DFT results

r2SCAN+rVV10 run on AgNb2PS10 (C2/c), (100) surface, ending in S over 2 S, from the bulk band edges finished: ionization energy = 5.4 eV
DFT-HSE06 run on InAlVF6 (P312), (2-1-14) surface, ending in F over InAlVF4, from the bulk band edges finished: ionization energy = 5.4 eV
DFT-HSE06 run on (33-1)-oriented monoclinic Be2ZnTe3 surface (No. 9), terminated by Be2ZnTe3 over Be2ZnTe3, from the bulk band edges finished: ionization energy = 5.6 eV
DFT-HSE06 run on (10-10)-oriented trigonal Sn7Mg12Ba2 surface (No. 147), terminated by Mg over MgSn, from the bulk band edges finished: ionization energy = 3.9 eV
DFT-HSE06 run on wurtzite MgSe (P63mc), (21-30) surface, ending in MgSe over MgSe, from the bulk band edges finished: ionization energy = 6.9 eV
DFT-HSE06 run on (110)-oriented tetragonal Sn2ZnBeAs4 surface (No. 121), terminated by a half-occupied layer of As over 2 Sn, from the bulk band edges finished: ionization energy = 4.9 eV
DFT-r2SCAN run on (001)-oriented monoclinic ordered In0.75Al0.25N surface (No. 8), terminated by a half-occupied layer of In over In and N, from the bulk band edges finished: ionization energy = 5.0 eV
DFT-HSE06 run on NiCO3 (R-3c), (01-18) surface, ending in O over NiCO, from the bulk band edges finished: ionization energy = 8.1 eV
DFT-r2SCAN run on (112)-oriented tetragonal BiGaPt2Ti2 surface (No. 122), terminated by Ti over Ti and Pt, from the bulk band edges finished: ionization energy = 3.9 eV
DFT-HSE06 run on (100)-oriented cubic ordered Mg0.25Hg0.75S surface (No. 215), terminated by a half-occupied layer of Hg over 2 S, from the bulk band edges finished: ionization energy = 6.2 eV
DFT-HSE06 run on half-Heusler TiPtSn (F-43m), (110) surface, ending in TiPtSn over TiPtSn, from the bulk band edges finished: ionization energy = 4.9 eV
DFT-HSE06 run on (102)-oriented tetragonal Al2BeSiN4 surface (No. 121), terminated by Al2BeSiN4 over Al2BeSiN4, from the bulk band edges finished: ionization energy = 7.2 eV